Calculated properties

CeBi₃S₆ in P2₁/m was studied in r2SCAN+rVV10, where its formation enthalpy equals -0.94 eV per atom.
Within DFT (r2SCAN), Y₂MgInC in P4/mmm is found to have a formation enthalpy of -0.46 eV per atom.
SrMn(PO₄)₂ in P-1 was studied in r2SCAN+U, where its formation enthalpy equals -2.52 eV per atom.
Ca₂GdBiO₆ in R3 was studied in DFT (r2SCAN), where its formation enthalpy equals -2.62 eV per atom.
Within r2SCAN+rVV10, Ce₅AmP₆ in C2/m is found to have a formation enthalpy of -1.68 eV per atom.
Cd4B6O13 in I-43m was studied in DFT (r2SCAN), where its formation enthalpy equals -2.15 eV per atom.
Within r2SCAN+rVV10, C₁₀H₁₈BF₃NO₃PS in P-1 is found to have a formation enthalpy of -0.49 eV per atom.
Ba₂CeZnSe₅ in Cmc2₁ was studied in r2SCAN+rVV10, where its formation enthalpy equals -1.89 eV per atom.
Within r2SCAN+rVV10, C₂H₅N₃OS in P2₁/c is found to have a formation enthalpy of -0.27 eV per atom.
Within DFT (r2SCAN), LiAmF₄ in I4₁/a is found to have a formation enthalpy of -3.73 eV per atom.
Y₆SbTe₅ in C2/m was studied in r2SCAN+rVV10, where its formation enthalpy equals -1.54 eV per atom.
Lu₄Zr₃O₁₂ in P1 was studied in DFT (r2SCAN), where its formation enthalpy equals -3.82 eV per atom.
Within DFT (r2SCAN), Hf₈Bi in I4/mmm is found to have a formation enthalpy of -0.05 eV per atom.
In experiments on CuFeO2 (R-3m), the formation enthalpy is -127.3 kcal/mol (single crystal, 298 K). Within r2SCAN+U, rhombohedral cuprous ferrite is found to have a formation enthalpy of -1.26 eV per atom.
Within DFT (r2SCAN), CrPd₆Zn₅ in Cmmm is found to have a formation enthalpy of -0.51 eV per atom.
Within DFT (r2SCAN), Ni4PtGa in Imma is found to have a formation enthalpy of -0.14 eV per atom.
Within DFT (r2SCAN), La₂ZnAl in P4/mmm is found to have a formation enthalpy of -0.35 eV per atom.
Within DFT (r2SCAN), Sc4SbSe2S in P2/m is found to have a formation enthalpy of -1.67 eV per atom.
Within DFT (r2SCAN), ZrPt₆Cd in P4/mmm is found to have a formation enthalpy of -0.73 eV per atom.
Within r2SCAN+rVV10, K₂BaHgAs₂ in Pmc2₁ is found to have a formation enthalpy of -0.76 eV per atom.
La₂NiPdAs₂ in P-6m2 was studied in DFT (r2SCAN), where its formation enthalpy equals -1.26 eV per atom.
NiOCl in Pmmn was studied in r2SCAN+U+rVV10, where its formation enthalpy equals -0.78 eV per atom.
Ca2Cu15Ag2 in R-3m was studied in DFT (r2SCAN), where its formation enthalpy equals -0.05 eV per atom.
Within DFT (r2SCAN), SrIn₆Sn₅ in Immm is found to have a formation enthalpy of -0.06 eV per atom.
C15H18N4O2 in P-1 was studied in r2SCAN+rVV10, where its formation enthalpy equals -0.16 eV per atom.
Within DFT (r2SCAN), NbMnCoAl in F-43m is found to have a formation enthalpy of -0.25 eV per atom.
Within r2SCAN+U, SrMn₄F₁₂ in Im-3m is found to have a formation enthalpy of -3.09 eV per atom.
CrFeCoGe in Imm2 was studied in DFT (r2SCAN), where its formation enthalpy equals 0.05 eV per atom.
Rb₂US₄ in I4/mmm was studied in r2SCAN+rVV10, where its formation enthalpy equals -1.48 eV per atom.
Within r2SCAN+U, MgNiCm₂O₆ in R-3 is found to have a formation enthalpy of -2.69 eV per atom.
C₃H₉Li₂NO₇S in P-1 was studied in r2SCAN+rVV10, where its formation enthalpy equals -1.07 eV per atom.
Within DFT (r2SCAN), Ni₂₀Sn₃B₆ in Fm-3m is found to have a formation enthalpy of -0.25 eV per atom.